1. SiO2(101) (α-cristobalite, 4.9 single silanols/nm²), reaction O-GaMe2* + OH → O-GaMe(CH2)* + H2O (hydrogen abstraction by a radical; following O-H* + GaMe3 → O-GaMe2* + CH4; the grafted Ga is bonded to one O and one OH of the surface), calculated in a cell of 1.63 square nanometers: HSE06-D3(BJ)//r2SCAN+rVV10 (remark: the saddle may be that of another motion) theoretical transition-state bandgap of the thin slab with surface states included 2.89 eV
2. bare β-Si3N4(10-10), etch step CH2F2(g) → CH2F (on 1 N) + F (on 1 Si), with the surface's N-Si parted (CH2F2 breaking its C-F bond), 1.32 nm² cell: HSE06-D3(BJ)//r2SCAN+rVV10 theoretical band gap of the thin slab before the reaction step, including surface states 2.73 eV, slab HOMO energy vs. vacuum before the reaction step -5.69 eV, E_LUMO − E_vac of the slab before reaction -2.96 eV, theoretical transition-state bandgap of the thin slab with surface states 1.58 eV, theoretical gap between the highest occupied and lowest unoccupied levels of the thin slab with adsorbed products, including surface states 3.00 eV